Calculated properties

r2SCAN gives Mo3N4Tc [P6_3mc, hexagonal] a total magnetic moment per atom of 0.00 μ_B/atom.